Simulation summary

rhombohedral barium titanate, Ca substituting for Ba, 1 in 9
functional: BEEF-vdW
remark: doubtful: it includes the strain energy of another functional's geometry
ΔE_sub: 0.35 eV

Au2MnMg in P4/mmm, Zn substituting for Mg, 1 in 8
functional: DFT (r2SCAN)
ΔE_sub: 0.75 eV

MgLaCuP2 in P3m1, In substituting for Mg, 1 in 6
functional: PET-OMat-S (machine-learned potential)
ΔE_sub: 1.31 eV

Pt3S2Se2Te2 in P3m1, N substituting for S (site 2 of 2), 1 in 8
functional: optB88-vdW
remark: doubtful: it includes the strain energy of another functional's geometry
ΔE_sub: 3.37 eV

AlB2-type zirconium diboride, vanadium substituting for Zr, 1 in 8
functional: rev-vdW-DF2
remark: doubtful: it includes the strain energy of another functional's geometry
ΔE_sub: 1.76 eV

B11 TiAg in P4/nmm, Co substituting for Ag, 1 in 16
functional: DFT-PBEsol
ΔE_sub: 0.65 eV

SnGe3Si in Cm, Ga substituting for Ge (site 4 of 6), 1 in 18
functional: PET-MAD-S 1.6 (machine-learned potential)
ΔE_sub: -0.31 eV

GaNi2La2 in P4/mbm, Fe substituting for Ni, 1 in 12
functional: DFT-PBEsol
ΔE_sub: 1.18 eV

AgLa2P2O in C2/m, Cd substituting for Ag, 1 in 6
functional: DFT-PBEsol
ΔE_sub: 0.43 eV

VTi3C2 in P63/mmc, Mn substituting for vanadium, 1 in 8
functional: DFT (r2SCAN)
remark: doubtful
ΔE_sub: -2.07 eV

Al2Ag4Mg in R-3m, In substituting for Mg, 1 in 4
functional: r2SCAN+SOC
remark: doubtful: it includes the strain energy of another functional's geometry
ΔE_sub: 0.86 eV

SnPb2S2Se in P-3m1, As substituting for Se, 1 in 4
functional: hybrid DFT (HSE06)
remark: doubtful: it includes the strain energy of another functional's geometry
ΔE_sub: 1.67 eV

CaNiN (calcium nickel nitride) in P42/mmc, Cu substituting for Ni, 1 in 8
functional: r2SCAN+rVV10
remark: doubtful: it includes the strain energy of another functional's geometry
ΔE_sub: 0.44 eV

CaNi4Ga8 in C2/m, Al substituting for Ni, 1 in 8
functional: r2SCAN+rVV10
remark: doubtful: it includes the strain energy of another functional's geometry
ΔE_sub: 1.00 eV

IrLaSiP in P4/nmm, Cu substituting for Ir, 1 in 8
functional: MS1
remark: doubtful: it includes the strain energy of another functional's geometry
ΔE_sub: 1.81 eV

ScGe (scandium monogermanide) in C2/c, Al substituting for Ge, 1 in 14
functional: MACE-MPA-0 (machine-learned potential)
ΔE_sub: 0.78 eV